First-principles data

Ge1 La1 Pt2(110) surface (Pnma), 7.7-Å-thick slab by HSE06 -> work function 3.64 eV
Ag3 Sc1 Zn8 (P3m1) by PET-OMat-S (machine-learned potential) -> shear modulus (Hill average) 28.70 GPa, Young's modulus (Hill average) 76.82 GPa, highest zone-centre vibration of the computed cell 282.0 cm⁻¹, energy of mixing from ScZn2 and AgZn2 in the P63/mmc structure -17.24 meV/atom, Poisson's ratio (Hill average) 0.339, longitudinal speed of sound in a polycrystal 3.915 km/s
Cd2 Hg1 Mg1 Te4 (I-42m), Ga-for-Hg substitution, on 1 of 4 sublattice sites by r2SCAN+D3(BJ)-ATM (remark: doubtful) -> net spin moment of the cell 0.500 μB, largest spin moment on one atom 0.124 μB
Cd1 Hg4 Mg2 Te7 (Cm) by r2SCAN -> lattice constant a 8.022 Å, lattice constant b 4.631 Å, lattice constant c 26.48 Å
Co1 Si1 Sr1 (P4/nmm), neutral Si vacancy defect, 24-site supercell by HSE06 -> density of states within about 0.4 eV of the Fermi level 0.460 states/eV per atom
Ca3Zn2Si4 (C2/m), (010) surface, 4.1 Å film by LDA (remark: doubtful) -> work function 3.88 eV
Al1 V3 Zr2 (R-3m), neutral Al vacancy defect, 24-atom host supercell, chemical potentials taken from the elemental phases by PBEsol -> defect formation energy 3.72 eV
scheelite LuVO4(101) surface, 13.5-Å-thick slab by r2SCAN -> surface energy 1.13 J/m2
Ag1 Al1 Se4 Si1 (I-4) by MACE-MPA-0 (machine-learned potential) -> elastic constant C44 23.22 GPa, highest zone-centre vibration of the computed cell 373.4 cm⁻¹, Poisson's ratio (Hill average) 0.291, longitudinal speed of sound in a polycrystal 3.493 km/s, transverse speed of sound in a polycrystal 1.897 km/s, elastic Debye temperature 214.2 K
Lu4CS3 (Cmmm) by PET-OMAD-S (machine-learned potential) -> energy of formation -1.57 eV/atom
Co1 Sc1 Sn4 (Fmmm), neutral Sn vacancy defect (site 1 of 2), 24-atom host supercell, chemical potentials taken from the elemental phases by PBEsol -> defect formation energy 1.48 eV
Ti1 Zn3, (0001) thin film, thickness ≈ 8 Å, Cd substituted for the outermost Zn by HSE06 -> computed band gap 0.00 eV
F1 O1 V1(100) surface (P41212), 9.2-Å-thick slab by r2SCAN+D3(BJ) -> largest spin moment on one atom 1.715 μB
La3 N1 Se1 Te1(110) surface (P21/m), 3.8-Å-thick slab by PBEsol -> work function 2.87 eV
In3 Ru1 (Pnma) by HISS -> density of states within about 0.4 eV of the Fermi level 0.249 states/eV per atom
Pt1 S1 Se1 (C2/m), 2D sheet, 1 monolayer by rVV10 -> energy of formation -0.29 eV/atom
Ag5 La1 Zn7(100) surface (C2), 9.1-Å-thick slab by LDA -> work function 4.50 eV
Ag2 Cu2 In1(10-11) surface (R-3m), 7.5-Å-thick slab by LDA (remark: doubtful: it includes the strain energy of another functional's geometry) -> surface energy 0.97 J/m2
Ge1 Ir1 Y1(110) surface (Pnma), 3.6-Å-thick slab by r2SCAN+SOC (remark: doubtful: it includes the strain energy of another functional's geometry) -> surface energy 1.73 J/m2
Al7 As5 Ga1 P3 (Pm), Ge-for-Al substitution (site 6 of 7), on 1 of 14 sublattice sites by r2SCAN -> substitution energy 2.23 eV
Mg2 S2 Se1 Zn1 (Cmc21) by LDA -> volume 21.8 Å³/atom
Mo1 S1 Se3 W1 (P-6m2), Al-for-Mo substitution, on 1 of 6 sublattice sites by r2SCAN+rVV10 -> lattice constant a 3.280 Å, lattice constant c 25.95 Å, mean distance from the doped site to its 6 nearest neighbours 2.560 Å, change in volume per atom 0.789 %
As1 La1 S1 (Pnma), Te-for-S substitution, on 1 of 8 sublattice sites by HISS -> computed gap between filled and empty levels 0.095 eV
Ca1 Ge2 Ir2 (I4/mmm), Ru-for-Ir substitution, on 1 of 10 sublattice sites by r2SCAN+SOC -> density of states within about 0.4 eV of the Fermi level 0.305 states/eV per atom